Simulation summary

According to mTASK, a neutral H interstitial in MnWO4 (Cmcm) (36-atom cell) (remark: not the ground state) has a net spin moment of the cell of 29 μB and a largest spin moment on one atom of 4.694 μB.
At the HSE06+D3 level, monoclinic Al3GaSe2Te2 (#8) shows a lattice constant a of 6.774 Å, a lattice constant b of 3.914 Å, a lattice constant c of 17.22 Å, a density of 4.137 g/cm³, a mean distance to the nearest neighbour of 2.543 Å and a mean distance from Al to its 4 nearest neighbours of 2.569 Å.
At the DFT-PBEsol level, the hexagonal TaTi2 (10-11) surface (#191) (film thickness 6.8 Å) (remark: doubtful: the cells may differ in a second way, such as a distortion that only some of them made, so their differences needn't come from the stated change) shows a surface energy of 2.17 J/m2.
According to DFT-r2SCAN, Cu3SbS4 (P-43m) has a lattice constant a of 5.371 Å.
At the r2SCAN+SOC level, a Bi dopant on a Ti site (BiTi) in orthorhombic LaO3Ti (#62) (1 in every 8 substituted) (remark: doubtful: it includes the strain energy of another functional's geometry) shows a substitution energy of 7.94 eV.
According to DFT-HSE06, the tetragonal AlBCu2S4 (100) surface (#82) (film thickness 7.6 Å) has a calculated smallest direct gap of 2.285 eV.
According to MACE-MPA-0 (machine-learned potential), monoclinic CoPtReV (#10) has a shear modulus (Hill average) of 136.8 GPa, a Young's modulus (Hill average) of 351.3 GPa, a Poisson's ratio (Hill average) of 0.284, a longitudinal speed of sound in a polycrystal of 5.461 km/s, a transverse speed of sound in a polycrystal of 3.001 km/s and an elastic Debye temperature of 419.1 K.
According to DFT-PBEsol, the (10-10) surface of Cu4Al (P-3m1) (9.1 Å film) has a density of states within about 0.2 eV of the Fermi level of 0.328 states/eV per atom.